{"compound": "PtFeMn2", "space_group": "P4/mmm", "method": "DFT-PBE", "magnetization M [μB/atom]": 0.44}
{"compound": "PaN2", "space_group": "C2/m", "method": "DFT-PBEsol", "magnetization M [μB/atom]": 0.00}
{"compound": "KOCN", "space_group": "P4mm", "method": "DFT (r2SCAN)", "magnetization M [μB/atom]": 0.00}
{"compound": "LuHf2O4(AsO4)", "space_group": "I-42m", "method": "DFT (r2SCAN)", "magnetization M [μB/atom]": 0.00}
{"compound": "LiVCl3", "space_group": "Cmcm", "method": "DFT-PBE", "magnetization M [μB/atom]": 0.00}
{"compound": "BaBr2O6", "space_group": "Fdd2", "method": "DFT (r2SCAN)", "magnetization M [μB/atom]": 0.00}
{"compound": "MgPt3", "space_group": "Pm-3m", "method": "DFT-PBE", "magnetization M [μB/atom]": 0.00}
{"compound": "KSiO4H3", "space_group": "R3", "method": "r2SCAN+rVV10", "magnetization M [μB/atom]": 0.00}
{"compound": "AlScLa2O6", "space_group": "R-3", "method": "hybrid DFT (HSE06)", "magnetization M [μB/atom]": 0.00}
{"compound": "Cr3NF5", "space_group": "P1", "method": "r2SCAN+U", "remark": "the magnetic order is undecided", "magnetization M [μB/atom]": 0.00}
{"compound": "GaIr3Gd2", "space_group": "R-3m", "method": "DFT (r2SCAN)", "magnetization M [μB/atom]": 2.37}
{"compound": "TaCoHg2O6", "space_group": "R-3", "method": "DFT (r2SCAN)", "magnetization M [μB/atom]": 0.00}